Calculated properties

SnSb2S2Te2 [#160] was studied in rVV10, where its bulk modulus equals 38 GPa.

SrMnIrP2 [#119] was studied in PET-OMat-S (machine-learned potential), where its bulk modulus equals 81 GPa.

Within SevenNet-0 (machine-learned potential), CaY2AlO [#123] is found to have a bulk modulus of 84 GPa.

HgMg4Se4Te [#44] was studied in DFT (PBEsol), where its bulk modulus equals 45 GPa.